Computed values

r2SCAN predicts that Pt5PdGe2Si [Amm2] has a volume of 15.1 Å³ per atom.
HSE06 predicts that Cd<sub>2</sub>YAg intermetallic [Imm2] has a density of states within about 0.4 eV of the Fermi level of 0.360 states/eV per atom.
r2SCAN+D3(BJ)-ATM gives the (110) surface of Ta4Ru3Al [P4/mmm] (8.5 Å film) a surface energy of 2.38 J/m².
PBEsol gives Ir<sub>2</sub>Co<sub>3</sub>NiAl<sub>2</sub> intermetallic [Pmmm] a lattice constant a of 3.655 Å, a lattice constant b of 3.668 Å, a lattice constant c of 7.197 Å, a density of 11.60 g/cm³, a mean distance to the nearest neighbour of 2.562 Å and a mean distance from Ni to its 12 nearest neighbours of 2.577 Å.
EAM (force field) predicts that Co<sub>7</sub>Ni<sub>2</sub> intermetallic [P-31m] (remark: without LO-TO splitting) has a highest zone-center phonon frequency of 292 cm⁻¹.
HSE06 gives the (010) surface of NaNiO2 [P21/c] (4.5 Å film) an electron affinity of 4.04 eV.
r2SCAN+D3(BJ)-ATM+SOC gives a neutral Hf-on-Pt antisite defect (site 2 of 2) in ordered Hf<sub>0.5</sub>Ti<sub>0.5</sub>PtSe<sub>4</sub> [C2] (36-atom supercell, referenced to the pure elements) (remark: doubtful: it includes the strain energy of another functional's geometry) a formation energy of -3.30 eV.
PBEsol gives a C-for-N substitution (next to 3 Ga and 3 In) in Sc<sub>3</sub>In<sub>2</sub>GaN<sub>6</sub> (scandium indium gallium nitride) [P-3m1] (site fraction 1/18) (remark: doubtful: the moment doesn't fit the electron count, so bands are partly filled on this k-mesh) a net spin moment of the cell of 0.889 μB and a largest spin moment on one atom of 0.281 μB.